First-principles data

Formula	Space group	Case	Theory	Result	experiment
monoclinic O₇Sc₂SiTi	Cm	-3.6% (001) biaxial strain	rigid-ion Morse (force field)	energy relative to the unstrained cell 21.70 meV/atom; mean in-plane stress, positive in tension -8.321 GPa	-
hexagonal HSeY	P6̄m2	+0.5% (0001) biaxial strain	PBE	static dielectric constant 15	-
monoclinic O₅SbTa	P2/m	-	PBEsol	theoretical band gap 0.8 eV	-
TaAsI	R3m	at 1 GPa	PBE+D3(BJ)	volume 22 Å³/atom	-
rhombohedral Li₂NbO₆Ta	R3	+2.4% (0001) biaxial strain	PBE	energy relative to the unstrained cell 7.875 meV/atom; mean in-plane stress, positive in tension 4.736 GPa	-
B1 yttrium arsenide	-	-2.25% axial strain in the [001] direction	PBEsol	density of states within about 0.2 eV of the Fermi level 0.118 states/eV per atom; energy relative to the unstrained cell 8.301 meV/atom; uniaxial stress, positive in tension -5.051 GPa	-
hexagonal La₂SSe₂	P6̄m2	-1% (101̄0) biaxial strain	PBE+D4	volume 34 Å³/atom	-
tellurium-I	-	-	PBE+D3(BJ)	bulk modulus 36 GPa	bulk modulus 23 GPa (measurement temperature between 1 and 300 K)